ordered Mg0.25Zn0.75Se [No. 215], interstitial W (W_i), alloy with ordered site occupancies; DD-RSH-CAM (remark: a lower state may be missing; this method missed its lab check on levels); E_ZPL (electron capture, initial charge +3): 2.02 eV; reorganization energy for electron capture by the q = +3 defect: 0.28 eV; mean phonon energy ħω for electron capture at q = +3: 27 meV; Huang–Rhys factor (lower bound) for electron capture in the +3 charge state: 10.3; classical nonradiative multiphonon (NMP) barrier for electron capture in charge state +3: 2.73 eV; Eem (radiative e⁻ capture, initial charge +3): 1.75 eV
rutile GeO2, substitutional Si impurity at the O site (Si_O); r2SCAN with HSE06 band edges (remark: an unsure finite-size correction); E_ZPL (electron capture, initial charge +6): 2.18 eV; reorganization energy for electron capture by the q = +6 defect: 0.96 eV; mean phonon energy ħω for electron capture at q = +6: 46 meV; Huang–Rhys factor (lower bound) for electron capture in the +6 charge state: 20.9; classical nonradiative multiphonon (NMP) barrier for electron capture in charge state +6: 0.39 eV; emission FWHM at 300 K for electron capture in charge state +6: 0.58 eV
ordered AlSb0.5As0.5 [No. 115], interstitial P (P_i), alloy with ordered site occupancies; DD-RSH-CAM (remark: a lower state may be missing; this method missed its lab check on levels); zero-phonon line energy E_ZPL for capture of a hole by the defect with charge -1: 0.77 eV; Franck–Condon relaxation energy on hole trapping by the -1 charge state: 0.28 eV; mean phonon energy Eph for capture of a hole by the -1 charge state: 23 meV; lower-bound estimate of the Huang–Rhys parameter S for hole trapping in charge state -1: 11.9; classical barrier for nonradiative hole capture in charge state -1: 0.21 eV; vertical emission energy for radiative hole capture by the -1 state: 0.49 eV
stibnite Sb2S3 [No. 62], substitutional Te impurity at the S site (Te_S), at the 4c position, 3 × Sb at ⟨d⟩ = 2.63 Å; r2SCAN+rVV10 with HSE06 band edges; zero-phonon line energy E_ZPL for capture of a hole by the defect with charge +1: 0.96 eV
GeAsSe [No. 52], interstitial B (B_i); r2SCAN+rVV10 with HSE06 band edges (remark: a lower state may be missing; the guest may have taken a host atom's site; a charge may not be stable); zero-phonon line energy E_ZPL for capture of a hole by the defect with charge 0: 1.19 eV; Franck–Condon relaxation energy on hole trapping by the 0 charge state: 0.75 eV
B20 RuSi, interstitial Pd (Pd_i); HSE (remark: an unsure finite-size correction; a lower state may be missing; this method missed its lab check on levels); zero-phonon line energy E_ZPL for capture of a hole by the defect with charge -1: 0.38 eV; Franck–Condon relaxation energy on hole trapping by the -1 charge state: 0.09 eV; vertical emission energy for radiative hole capture by the -1 state: 0.29 eV; 300 K emission peak width (FWHM) for capture of a VBM hole by the -1 charge state: 0.16 eV
zeta-Nb2O5, substitutional Pt impurity at the Nb site (Pt_Nb); HSE; E_ZPL (electron capture, initial charge 0): 2.59 eV; reorganization energy for electron capture by the q = 0 defect: 1.36 eV; mean phonon energy ħω for electron capture at q = 0: 50 meV; Huang–Rhys factor (lower bound) for electron capture in the 0 charge state: 27.3; classical nonradiative multiphonon (NMP) barrier for electron capture in charge state 0: 0.28 eV; Eem (radiative e⁻ capture, initial charge 0): 1.23 eV